{"formula": "reaction Ir(EtCp)(cod)* + O* → Ir(EtCp)* + cyclo[CH(O)CH2CH2CHCHCH2CH2CH]* on Ir(111) precovered with 5.0 O per nm²", "case": "1.61 nm² cell, cod: 1,5-cyclooctadiene", "xc": "optB88-vdW//rev-vdW-DF2", "remark": "the same calculation in rev-vdW-DF2 missed its lab check on clean surfaces' barriers; DFT didn't follow the whole path", "Ea relative to separately adsorbed reactants [eV]": 2.07}